Simulation summary

compound & symmetry & functional & bulk modulus [GPa] \\
\hline
VB3 & R-3m & DFT (PBEsol) & 248 \\
La6AlInC2 & Fm-3m & SevenNet-0 (machine-learned potential) & 58 \\
K2CoF2Br2 & C2/m & DFT (PBEsol) & 25 \\
Sc2InAl2N5 & R3m & SevenNet-0+D3(BJ) (machine-learned potential) & 224 \\
SnSi6C & P-42m & DFT (PBEsol) & 96 \\
ScInGaAl & Pmmm & DFT (PBEsol) & 79 \\
TiPdCuGa & F-43m & HSE12s & 158 \\
Sc6InAgZn4 & I4/mmm & DFT (PBEsol) & 83 \\